{"formula": "RuLaBa2O6", "sg": "P-1, no. 2", "case": "Mn atom occupying a Ru lattice site (Mn_Ru), 1 in 4", "xc": "DFT (PBEsol)", "remark": "not the ground state", "substitution energy [eV]": -1.52}